| Compound | Symmetry | Case | Theory | Remark | Calculated lowest direct band-gap energy E_dir [eV] |
|---|---|---|---|---|---|
| (11-20)-oriented Zn3HgSe4 surface | P3m1 | 4.1 Å film | r2SCAN | - | 2.614 |
| AlCa2GeAs | P21/m | - | EV93 | doubtful: the gap is so narrow that the bands may be crossed or inverted | 0.033 |